amorphous indium gallium zinc oxide with an atomic ratio of In:Ga:Zn = 1:4:1, Ga atom (bonded to 4 O; 3.88 Å from the defect) at an O vacancy holding one H (charge -1; as H on metal; the missing O was bonded to 1 In and 2 Ga; nearest metals In at 1.7 Å, Ga at 1.9 Å, Ga at 1.9 Å, Ga at 3.2 Å and Ga at 3.6 Å) by r2SCAN meta-GGA (remark: such values missed their lab check; a learned potential made the glass; metals trap two of the electrons, and in HSE06 such forms are almost never as stable as charge +1) -> gallium-71 quadrupolar coupling C_Q -22.0 MHz, electric field gradient asymmetry parameter 0.47
amorphous gallium-zinc oxide (2:1 Ga:Zn), Ga atom (with a share of the trapped electrons; neighbours O at 1.89, 1.91 and 1.94 Å; nearest metal Ga at 2.72 Å; 1.71 Å from the defect) at an O vacancy (charge 0; the missing O was bonded to 2 Ga and 1 Zn; nearest metals Ga at 1.5 Å, Ga at 1.7 Å, Zn at 2.6 Å, Zn at 3.2 Å and Ga at 3.6 Å) by r2SCAN meta-GGA (remark: such values missed their lab check; a learned potential made the glass; the sign means little, as η is near 1) -> gallium-71 quadrupolar coupling C_Q 16.9 MHz, electric field gradient asymmetry parameter 0.82
amorphous indium-gallium oxide (2:1 In:Ga), Ga atom (bonded to 5 O; 3.32 Å from the defect) at an O vacancy (charge 0; the missing O was bonded to 2 In and 1 Ga; nearest metals Ga at 1.5 Å, In at 1.9 Å, In at 2.4 Å, In at 3.2 Å and Ga at 3.3 Å) by LAK on r2SCAN geometries (remark: such values missed their lab check; a learned potential made the glass) -> gallium-71 quadrupolar coupling C_Q 6.4 MHz
amorphous indium gallium zinc oxide with an atomic ratio of In:Ga:Zn = 1:3:2, Ga atom (bonded to 4 O; 3.03 Å from the defect) at an O vacancy holding one H (charge +1; as H on metal; the missing O was bonded to 2 In, 1 Ga and 1 Zn; nearest metals In at 2.0 Å, Zn at 2.1 Å, In at 2.4 Å, Ga at 3.0 Å and Ga at 3.3 Å) by r2SCAN meta-GGA (remark: such values missed their lab check; a learned potential made the glass) -> gallium-71 quadrupolar coupling C_Q 43.3 MHz, electric field gradient asymmetry parameter 0.32
amorphous indium gallium zinc oxide with an atomic ratio of In:Ga:Zn = 3:2:1, Ga atom (bonded to 4 O; 3.72 Å from the defect) at an O vacancy (charge 0; the missing O was bonded to 2 In and 1 Ga; nearest metals In at 1.5 Å, In at 1.8 Å, Ga at 2.2 Å, In at 3.6 Å and Ga at 3.7 Å) by r2SCAN meta-GGA (remark: such values missed their lab check; a learned potential made the glass; the structure isn't a minimum in HSE06) -> gallium-71 quadrupolar coupling C_Q -7.7 MHz, electric field gradient asymmetry parameter 0.89
amorphous Ga2O3 (a-Ga2O3), Ga atom (bonded to 4 O; 2.75 Å from the defect) at an O vacancy (charge +2; the missing O was bonded to 3 Ga; nearest metals Ga at 1.9 Å, Ga at 2.4 Å, Ga at 2.7 Å, Ga at 3.0 Å and Ga at 3.2 Å) by HSE06 on r2SCAN geometries (remark: such values missed their lab check; a learned potential made the glass) -> gallium-71 quadrupolar coupling C_Q -9.9 MHz
amorphous indium gallium zinc oxide with an atomic ratio of In:Ga:Zn = 2:1:3, Ga atom (bonded to 4 O at 1.81 to 1.85 Å), no defects, quench #4 by r2SCAN with semicore states (remark: such values missed their lab check; a learned potential made the glass) -> gallium-71 quadrupolar coupling C_Q 15.3 MHz
amorphous gallium-zinc oxide (1:5 Ga:Zn), Ga atom (bonded to 4 O; 3.85 Å from the defect) at an O vacancy holding one H (charge +1; as H on metal; the missing O was bonded to 1 Ga and 3 Zn; nearest metals Ga at 1.8 Å, Zn at 2.1 Å, Zn at 2.6 Å, Zn at 2.8 Å and Ga at 3.2 Å) by HSE06 on r2SCAN geometries (remark: such values missed their lab check; a learned potential made the glass) -> gallium-71 quadrupolar coupling C_Q 34.9 MHz
amorphous indium-gallium oxide (1:1 In:Ga), Ga atom (bonded to 5 O; to 6 O without the defect; 3.99 Å from the defect) at an O vacancy holding one H (charge -1; as H on metal; the missing O was bonded to 4 In; nearest metals In at 2.0 Å, In at 2.1 Å, In at 2.3 Å, In at 2.4 Å and In at 3.8 Å) by HSE06 on r2SCAN geometries (remark: such values missed their lab check; a learned potential made the glass; it may ionize in a larger cell; metals trap two of the electrons, and in HSE06 such forms are almost never as stable as charge +1) -> gallium-71 quadrupolar coupling C_Q 29.8 MHz
amorphous indium gallium zinc oxide with an atomic ratio of In:Ga:Zn = 2:1:2, Ga atom (bonded to 4 O at 1.80 to 1.89 Å), no defects, quench #7 by LAK on r2SCAN geometries (remark: such values missed their lab check; a learned potential made the glass) -> gallium-71 quadrupolar coupling C_Q 15.3 MHz
amorphous gallium-zinc oxide (5:1 Ga:Zn), Ga atom (bonded to 5 O; 3.99 Å from the defect) at an O vacancy holding one H (charge -1; as H on metal; the missing O was bonded to 2 Ga and 1 Zn; nearest metals Ga at 1.6 Å, Ga at 1.6 Å, Zn at 2.3 Å, Ga at 2.9 Å and Ga at 3.1 Å) by LAK on r2SCAN geometries (remark: such values missed their lab check; a learned potential made the glass; metals trap two of the electrons) -> gallium-71 quadrupolar coupling C_Q -9.0 MHz
amorphous indium-gallium oxide (1:2 In:Ga), Ga atom (neighbours O at 1.87, 1.92, 2.13 and 2.18 Å; H at 1.55 Å; nearest metal Ga at 2.87 Å; 1.55 Å from the defect) at an O vacancy holding one H (charge +1; as H on metal; the missing O was bonded to 2 In and 1 Ga; nearest metals Ga at 1.9 Å, In at 2.7 Å, Ga at 3.0 Å, Ga at 3.2 Å and In at 3.2 Å) by r2SCAN meta-GGA (remark: such values missed their lab check; a learned potential made the glass) -> gallium-71 quadrupolar coupling C_Q -39.6 MHz, electric field gradient asymmetry parameter 0.47
amorphous indium-gallium oxide (1:5 In:Ga), Ga atom (bonded to 4 O; 3.16 Å from the defect) at interstitial H (charge -1; as a hydroxyl; nearest metals In at 2.5 Å, Ga at 2.6 Å, Ga at 2.6 Å, In at 3.0 Å and Ga at 3.2 Å) by r2SCAN meta-GGA (remark: such values missed their lab check; a learned potential made the glass; metals trap two of the electrons, and in HSE06 such forms are almost never as stable as charge +1) -> gallium-71 quadrupolar coupling C_Q 24.8 MHz, electric field gradient asymmetry parameter 0.78
amorphous indium gallium zinc oxide with an atomic ratio of In:Ga:Zn = 1:2:1, Ga atom (bonded to 4 O at 1.83 to 1.89 Å), no defects, quench #7 by LAK on r2SCAN geometries (remark: such values missed their lab check; a learned potential made the glass) -> gallium-71 quadrupolar coupling C_Q 9.1 MHz
amorphous In-Ga-Zn oxide (In:Ga:Zn = 2:3:1), Ga atom (with a share of the trapped electrons; neighbours O at 1.84, 1.92 and 1.93 Å; nearest metal In at 2.75 Å; 1.98 Å from the defect) at an O vacancy (charge 0; the missing O was bonded to 1 In, 1 Ga and 1 Zn; nearest metals In at 1.8 Å, Ga at 2.0 Å, Zn at 2.2 Å, In at 3.3 Å and In at 3.5 Å) by HSE06 on r2SCAN geometries (remark: such values missed their lab check; a learned potential made the glass; includes a lasting rearrangement of the glass; the sign means little, as η is near 1) -> gallium-71 quadrupolar coupling C_Q -15.1 MHz, electric field gradient asymmetry parameter 0.99
amorphous Ga-Zn oxide (Ga:Zn = 1:1), Ga atom (bonded to 4 O; 2.52 Å from the defect) at interstitial H (charge -1; as H on metal; nearest metals Ga at 1.6 Å, Zn at 2.2 Å, Ga at 2.5 Å, Zn at 2.9 Å and Zn at 3.0 Å) by r2SCAN meta-GGA (remark: such values missed their lab check; a learned potential made the glass; usually not the lowest form at this charge) -> gallium-71 quadrupolar coupling C_Q 22.4 MHz, electric field gradient asymmetry parameter 0.49